Calculated properties

At the DFT (r2SCAN) level, an In atom (bonded to 6 O; 3.37 Å from the defect) at an O vacancy (charge +2; the missing O was bonded to 1 In, 1 Ga and 1 Zn; nearest metals In at 2.1 Å, Ga at 2.3 Å, Zn at 2.4 Å, In at 3.0 Å and In at 3.4 Å) in InGaZnO4 (amorphous) (remark: not checked against measurements; a learned potential made the glass; without the cell's charged background, about 0.2 eV higher per unit of positive charge; with the core hole its sign may differ) shows an initial-state In 1s binding-energy shift (relative to its element's mean in the defect-free film) of 0.06 eV and an initial-state In 1s binding-energy shift (relative to the same atom without the defect) of 0.25 eV.